Computed values

lithium cuprate in No. 71 was studied in r2SCAN meta-GGA, where its lowest zone-centre optic mode frequency (negative when imaginary) equals 242.2 1/cm.
Within MACE-MPA-0+D3(BJ) (machine-learned potential), LaPIn2O6 in No. 164 is found to have a volume of 14.4 Å³ per atom.
BiPbGeTaO6 in No. 216 was studied in DFT (PBE), where its volume equals 15.6 Å³ per atom.
fluorite-type CoSi2 in Fm-3m (at 3 GPa) was studied in PW91, where its lowest zone-centre optic mode frequency (negative when imaginary) equals 330.3 1/cm.
Within HSE06@PBE, strontium nitride chloride in No. 166 (biaxially strained by +1% in the (0001) plane) is found to have a theoretical lowest direct bandgap of 3.026 eV.
CoPtNi4Cu2 in No. 156 (at a pressure of 5 GPa) was studied in DFT (PBEsol), where its volume equals 11.2 Å³ per atom.
Within PET-OMat-S (machine-learned potential), L12 NiPd3 (remark: without LO-TO splitting) is found to have a top zone-centre optical mode of 222 1/cm.
Within DFT (PBE), ordered Sn0.5Ge0.5O2 in No. 119 (ε = +2.4% along [001], all other strain components zero) is found to have a mean nearest-neighbour distance of 1.961 Å, a shortest center-to-vertex distance in the Ge coordination polyhedron of 1.906 Å and a maximum first-shell bond length around germanium of 1.998 Å.